Computed values

formula; functional; remark; valence offset (film less substrate) [eV]; conduction offset (film less substrate) [eV]; measured
MoS₂(0001) (P6₃/mmc) on top of NdBO₃(011) (Pnma); r2SCAN+rVV10 with HSE06 band edges; 4f levels left out; 0.24; -4.73; -
I-42d CdGeAs2(100) on I-42d MgSiAs2(001), fit 3; r2SCAN+rVV10 with dielectric-dependent hybrid r2SCAN band edges; not checked against measurements; 0.51; -1.01; -
TlBr(110) (Pm3̄m) on top of SiO₂(100) (P4₁2₁2); r2SCAN+rVV10 with HSE06 band edges; -; 2.79; -2.91; -
MoTe₂(0001) (P6₃/mmc) on top of CdTe(111)B (F4̄3m); r2SCAN+rVV10 with HSE06 band edges; -; -0.34; -0.43; the interface of MoTe2 with CdTe: valence band offset 0.03 eV (MoTe2's edge is the higher, CdTe(111) film on MoTe2(0001), photoemission)